DFT results

Formula	System	Functional	Sb displacement from the ideal lattice site [Å]
zinc blende AlP	Sb_P, neutral charge state	r2SCAN	0.00
zinc blende BP	Sb_B, q = +2	r2SCAN	0.01